Calculated properties

| crystal | symmetry | case | functional | remark | result | experiment |
|---|---|---|---|---|---|---|
| WMgSiO$_6$(0001) slab | P312, no. 149 | - | r2SCAN | - | γ$_{surf}$ 0.67 J m⁻² | - |
| Ge$_2$V$_2$O$_7$(10$\bar{1}$) slab | C2/c, no. 15 | - | r2SCAN+U | - | γ$_{surf}$ 0.78 J m⁻² | - |
| Al$_4$SiO$_8$ | C2/m, no. 12 | - | r2SCAN | - | theoretical density 3.55 g cm⁻³; energy relative to competing phases 61 meV atom⁻¹; cohesive energy of the solid 6.40 eV/atom | Al4SiO8 (mullite, orthorhombic, Pbam): density = 3.124 g/cm³ (298 K) |
| Ac3FeAl2O9 | C2/m | - | r2SCAN+U | - | formation energy -3.40 eV/atom | - |
| Zr$_2$Sc$_{14}$Mg$_7$Te$_{28}$Se$_4$ | Cm, no. 8 | no spin | r2SCAN+rVV10 | - | theoretical density 4.80 g cm⁻³; cohesive energy of the solid 4.30 eV/atom | - |
| VSi$_4$C$_5$(101) slab | I$\bar{4}$, no. 82 | - | r2SCAN | may be polar | γ$_{surf}$ 2.88 J m⁻² | - |
| PbFe$_7$(SO$_4$)$_8$(OH)$_7$·H$_2$O | P1, no. 1 | - | r2SCAN+U+rVV10 | - | formation energy -1.50 eV/atom | - |
| LuLaSe$_3$ | P2$_1$/m, no. 11 | start: r²SCAN | GW (G0W0@r2SCAN) | - | computed band gap 2.04 eV | - |
| Zn2In2S5 | P-3m1 | - | r2SCAN+rVV10 | - | theoretical density 4.31 g cm⁻³; energy relative to competing phases 144 meV atom⁻¹; cohesive energy of the solid 3.40 eV/atom; D(E$_F$) 0.10 per eV per atom | - |
| Pt$_6$Ba$_4$O$_{19}$ | I23, no. 197 | - | r2SCAN | - | formation energy -1.33 eV/atom | - |
| Pb$_2$BaF$_6$ | I4/mmm, no. 139 | - | r2SCAN+U | - | theoretical density 6.79 g cm⁻³; energy relative to competing phases 6 meV atom⁻¹ | - |
| Ba13LaAcSn13O42 | P1 | - | B3LYP | - | formation energy -2.37 eV/atom | - |
| Hf$_2$Rb$_4$B$_7$N$_7$F$_{12}$ | P1, no. 1 | - | r2SCAN | - | mean atomic volume 14.8 A^3/atom | - |
| barium nickelate | R$\bar{3}$m, no. 166 | neutral O vacancy, O-rich | r2SCAN+U | - | defect formation energy 0.51 eV | - |
| MoK$_2$Te$_2$(100) slab | Cmce, no. 64 | - | r2SCAN | - | γ$_{surf}$ 0.10 J m⁻² | - |
| K16N16O16ClF31 | P1 | - | r2SCANh | - | theoretical density 2.25 g cm⁻³; energy relative to competing phases 26 meV atom⁻¹ | - |
| Zr$_4$RbO$_2$N$_3$ | R$\bar{3}$m, no. 166 | - | r2SCAN | - | incompressibility 176 GPa | - |
| ordered TiGe$_{0.5}$Si$_{1.5}$(001) slab | Pmma, no. 51 | - | RPBE | on (001), O next to Ge and Ti, H to Ti | RPBE dissociative adsorption energy of H$_2$O (adjacent fragments) 0.32 eV | - |
| Sn$_3$Mn$_4$(001) slab | Pnma, no. 62 | - | r2SCAN | - | workfunction 4.30 eV | - |
| HfSnO4 | P2/m | - | r2SCAN | - | mean atomic volume 12.3 A^3/atom | - |
| nitronium hexafluoroantimonate | Cmmm, no. 65 | neutral Sb vacancy | r2SCAN+rVV10 | - | net moment change per monovacancy (ΔM$_{vac}$) 1 Bohr magnetons | - |
| RhScSr$_2$O$_6$ | P2$_1$/c, no. 14 | - | r2SCAN | - | maximum local moment m$_{max}$ 0.91 Bohr magnetons; μ_0M_s 0.19 T; magnitude of the spin polarization at the Fermi level 100 %; energy gain of the FM state over the most stable alternative spin configuration 31 meV per magnetic atom | - |
| NiYF$_5$ | C2/c, no. 15 | - | r2SCAN | - | maximum local moment m$_{max}$ 1.71 Bohr magnetons; μ_0M_s 0.00 T; energy gain of the FM state over the most stable alternative spin configuration -13 meV per magnetic atom | - |
| MgGeS$_3$O$_{12}$ | R3c, no. 161 | - | r2SCAN | - | formation energy -1.66 eV/atom | - |